First-principles data

At the HSE06 ΔSCF on r2SCAN+rVV10 geometries level, a C atom (bonded to 3 H and O) of intact adsorbed MeOH on α-quartz SiO2(0001) with 9.7 F per nm² (coverage 0.70 per nm²) (remark: not checked against measurements) shows a C 1s BE shift referenced to C with 3 H and one O as bonded neighbours in methanol vapour of 0.64 eV.
According to r2SCAN ΔSCF on r2SCAN+rVV10 geometries, a C atom (bonded to 2 C and F; one of 2 alike) of intact adsorbed hexafluorobutadiene on fluorinated (-111) face of monoclinic-phase HfO2 carrying 18.3 fluorine atoms per square nanometer (coverage 0.76 per nm²) (remark: not checked against measurements; the surface is metastable, as it has a lower form) has a core-level shift of C 1s relative to C bonded to 2 C and F in gaseous C4F6 of -0.56 eV, an initial-state part of the C 1s shift (relative to C bonded to 2 C and F in gaseous C4F6) of 0.37 eV and a final-state (screening) part of the C 1s shift (relative to C bonded to 2 C and F in gaseous C4F6) of -0.93 eV.